Simulation summary

DFT-LDA predicts that (Y, Gd)-codoped ZrO$_{2}$ in the antipolar Pbca structure (3.12% and 3.12% cation substitution, respectively, with compensating vacancies at 1.56% of O sites) (stress-free, one quasi-random Zr30YGdO63 cell) (remark: not checked against measurements) has an E − E_Pca2_1 of -8.4 meV per formula unit. DFT (r2SCAN) gives the antipolar Pbca phase of Hf$_{0.5}$Zr$_{0.5}$O$_{2}$ with Ga and P substituted on 6.25% and 6.25% of the cation sites, respectively (stress-free, one quasi-random Hf14Zr14Ga2P2O64 cell) (remark: not checked against measurements) an E − E_Pca2_1 of 33.3 meV per formula unit. DFT (PBEsol) predicts that 12.5 cat.% La-doped monoclinic (P21/c) HfO$_{2}$ with charge-compensating vacancies on 3.12% of the oxygen sites and the dopants filling consecutive cation planes perpendicular to the c axis of the polar phase (stress-free, Hf28La4O62 cell) (remark: not checked against measurements; the polar phase is strongly distorted) has an E − E_Pca2_1 of -5.0 meV per formula unit. DFT-LDA gives (Al, Sc)-codoped Hf$_{0.5}$Zr$_{0.5}$O$_{2}$ in the antipolar Pbca structure (3.12% and 3.12% cation substitution, respectively, with compensating vacancies at 1.56% of O sites) (stress-free, one quasi-random Hf15Zr15AlScO63 cell) (remark: not checked against measurements) an E − E_Pca2_1 of -14.7 meV per formula unit. DFT (r2SCAN) gives the antipolar Pbca phase of HfO$_{2}$ with Si and Sn substituted on 3.12% and 3.12% of the cation sites, respectively (stress-free, one quasi-random Hf30SiSnO64 cell) (remark: not checked against measurements) an E − E_Pca2_1 of 1.6 meV per formula unit. DFT (PBEsol) gives antipolar orthorhombic (Pbca) Hf0.25Zr0.75O2 with Sc on 6.25% of the cation sites and compensating vacancies on 1.56% of the O sites (stress-free, one quasi-random Zr23Hf7Sc2O63 cell) (remark: not checked against measurements) an E − E_Pca2_1 of -9.6 meV per formula unit. DFT (PBEsol) gives tetragonal P42/nmc HfO$_{2}$ with Sc substituting 3.12% of the cation sites and H substituting 1.56% of the anion sites (stress-free, one quasi-random Hf31ScO63H cell) (remark: the same calculation in r2SCAN+rVV10 missed its lab check) an E − E_Pca2_1 of 72.3 meV per formula unit. DFT (PBEsol) gives antipolar orthorhombic (Pbca) ZrO2 with N on 1.56% of the anion sites and H on 1.56% of the anion sites (stress-free, Zr32O62NH cell) (remark: not checked against measurements) an E − E_Pca2_1 of -10.2 meV per formula unit. DFT (PBEsol) predicts that monoclinic (P21/c) ZrO2 with Sc on 12.5% of the cation sites and W on 6.25% of the cation sites (stress-free, one quasi-random Zr26Sc4W2O64 cell) (remark: not checked against measurements) has an E − E_Pca2_1 of -60.4 meV per formula unit. DFT-LDA predicts that P21/c Hf$_{0.5}$Zr$_{0.5}$O$_{2}$ with 6.25% of the cations replaced by Sc and 6.25% by P (stress-free, one quasi-random Hf14Zr14Sc2P2O64 cell) (remark: not checked against measurements) has an E − E_Pca2_1 of -41.2 meV per formula unit. DFT (PBEsol) gives the nonpolar orthorhombic Pbcn polymorph of HfO$_{2}$ in which Y occupies 12.5% and Ti occupies 6.25% of the metal sites while vacancies on 3.12% of the O sites maintain electroneutrality (stress-free, one quasi-random Hf26Y4Ti2O62 cell) (remark: not checked against measurements; the polar phase is strongly distorted) an E − E_Pca2_1 of 105.0 meV per formula unit. r²SCAN+rVV10 gives Al/W co-doped tetragonal HfO$_{2}$ (P42/nmc) with 12.5% Al and 6.25% W on the cation sites (stress-free, one quasi-random Hf26Al4W2O64 cell) (remark: this method missed its lab check; the tetragonal cell is distorted, and is tetragonal only on average) an E − E_Pca2_1 of -39.2 meV per formula unit.